First-principles data

Q: What does r²SCAN give for Cu₂C₅NH₄SBr (Pc, No. 7)?
A: The hole polaron effective mass is 1.7 m_e.

Q: What does r2SCAN+rVV10 and r2SCAN give for Ga2S3 (Cm)?
A: The hole polaron effective mass is 2.9 m_e.

Q: What does r2SCAN+rVV10 and r2SCAN give for the barium zinc tin sulfide BaZnSnS₄ (Fdd2, No. 43)?
A: The hole polaron effective mass is 2.5 m_e.

Task: estimate the r2SCAN+rVV10 and r2SCAN result for In7AlP8 (F-43m).
Answer: hole polaron effective mass 0.55 m_e

Q: What does r2SCAN+rVV10 and r2SCAN give for kermesite (Sb₂OS₂) (P1̄, No. 2)?
A: The hole polaron effective mass is 2.5 m_e.

Task: estimate the r²SCAN result for the lanthanum gallium oxide La₃Ga₅O₁₂ (Ia3̄d, No. 230).
Answer: hole polaron effective mass 15 m_e

Task: estimate the r2SCAN+rVV10 and r2SCAN result for the silver cadmium aluminum telluride AgCdAlTe₃ (Cm, No. 8).
Answer: hole polaron effective mass 0.70 m_e

Q: What does r2SCAN+rVV10 and r2SCAN give for chalcopyrite MgSnAs₂?
A: The hole polaron effective mass is 0.39 m_e.

Task: estimate the r2SCAN+rVV10 and r2SCAN result for Mg2SnSiAs4 (I-4).
Answer: hole polaron effective mass 0.59 m_e

Q: What does r2SCAN+rVV10 and r2SCAN give for the gallium sulfide GaS₂ (P1̄, No. 2)?
A: The hole polaron effective mass is 4.2 m_e.

Task: estimate the r2SCAN+rVV10 and r2SCAN result for BaCa2Bi2 (P-3m1).
Answer: hole polaron effective mass 0.74 m_e

Q: What does r²SCAN give for chalcopyrite Ga₀.₅Al₀.₅P?
A: The hole polaron effective mass is 0.54 m_e.